Computed values

Calculations on V2B [I4/mcm] (at 20 GPa) with GGA-PBEsol yield a density of states within about 0.2 eV of the Fermi level of 0.574 states/eV per atom.